DFT results

Within r²SCAN+rVV10, CdS (P63mc) is found to have an elastic tensor component C11 of 86.1 GPa, an elastic tensor component C12 of 55.7 GPa, an elastic tensor component C13 of 47.1 GPa, an elastic tensor component C33 of 95.3 GPa and an elastic tensor component C44 of 13.8 GPa.
Within DFT-r2SCAN, VMo4Cr (P4/mmm) is found to have an imaginary part of the interband dielectric function at 0.5 eV of 25, an imaginary part of the interband dielectric function at 0.75 eV of 27, an imaginary part of the interband dielectric function at 1 eV of 38, an imaginary part of the interband dielectric function at 1.25 eV of 42, an imaginary part of the interband dielectric function at 1.5 eV of 36 and an imaginary part of the interband dielectric function at 2 eV of 33.
Pd3NiAg3O8 (C2/m, #12) was studied in r²SCAN+U (remark: elastically unstable), where its density equals 7.46 g cm⁻³.
Within r²SCAN+rVV10 shifted to the HSE06 gap, Sr4AsSe2Cl (I4/mmm, #139) is found to have a RI at 589 nm (polarization ⊥ c) of 2.56 and a refractive index at 589 nm for light polarized along c of 2.66.
AlTi8Sb2 (C2/m, #12) was studied in DFT-r2SCAN, where its maximum ρλ over the transport axes equals 52.0 ×10⁻¹⁶ Ω m².
Within r²SCAN+rVV10, C23H29O4P (P1, #1) is found to have a convex hull distance ΔE_hull of 155 meV per atom, an E_coh of 4.78 eV/atom and a density of 1.26 g cm⁻³.
Within r²SCAN shifted to the HSE06 gap, RbSrSiO4H (P21, #4) is found to have a n(0) of 1.62, an electronic part of the relative permittivity (εel) of 2.63, a RI at 589 nm of 1.64, a long-wavelength birefringence of 0.009, a birefringence value (Δn) at λ = 589 nm of 0.009 and an Abbe number of 65.
ZnNi2Nb (P4/mmm, #123) was studied in DFT-r2SCAN, where its mean Bader basin volume V_Bader of Nb equals 13.8 Å³, its mean Bader basin volume V_Bader of Ni equals 13.0 Å³ and its mean Bader basin volume V_Bader of Zn equals 11.4 Å³.
Zr11VO24 (P1) was studied in r²SCAN+U shifted to the HSE06 gap, where its n(0) equals 2.09, its electronic part of the relative permittivity (εel) equals 4.38, its RI at 589 nm equals 2.13, its long-wavelength birefringence equals 0.062, its birefringence value (Δn) at λ = 589 nm equals 0.067 and its Abbe number equals 40.
Within DFT-r2SCAN, AlMn8Nb2Ta (P3m1, #156) is found to have a closest Mn–Mn contact distance of 2.40 angstrom, a nearest-neighbour Mn–Al distance of 2.84 angstrom, a nearest-neighbour Ta–Nb distance of 2.84 angstrom and a nearest-neighbour Nb–Mn distance of 2.86 angstrom.
TcPuBa2O6 (Fm-3m, #225) was studied in r²SCAN+U, where its formation energy equals -2.94 eV/atom.
La2GeAt2 (R-3m, #166) was studied in r²SCAN shifted to the HSE06 gap + SOC, where its RI at 589 nm (polarization ⊥ c) equals 2.21 and its refractive index at 589 nm for light polarized along c equals 2.92.
Within DFT-r2SCAN, ordered Zr0.25Ti0.75Sb (R3, #146) (remark: metallic, and in good metals electrons carry most of the heat) is found to have a Pugh's ratio B/G of 1.91, a longitudinal sound velocity of 5.04 km s⁻¹, a transverse speed of sound of 2.80 km s⁻¹, a Debye velocity of 3.12 km s⁻¹, a Debye temperature of 339 K and a κph,min of 0.79 W/(m·K).
Ir4Sr2Ge3Sb (P-4m2, #115) was studied in DFT-r2SCAN, where its principal component of the electric field gradient at the strontium site equals 2.37 ×10²¹ V/m², its electric field gradient asymmetry η at the strontium nucleus equals 0.12, its Sr NQCC (absolute value) equals 17.5 MHz, its highest Sr NQR frequency equals 2.91 MHz, its principal component of the electric field gradient at the antimony site equals -14.9 ×10²¹ V/m² and its electric field gradient asymmetry η at the antimony nucleus equals 0.00.
PdCaN (P42/mmc, #131) was studied in DFT-r2SCAN, where its mean imaginary part of the interband dielectric function from 800 to 2500 nm equals 7.0.
cesium hexahydroperoxostannate (P-3, #147) was studied in r²SCAN+rVV10, where its principal component of the electric field gradient at the hydrogen site equals 2.52 ×10²¹ V/m², its electric field gradient asymmetry η at the hydrogen nucleus equals 0.25, its H NQCC (absolute value) equals 0.174 MHz and its highest H NQR frequency equals 0.142 MHz.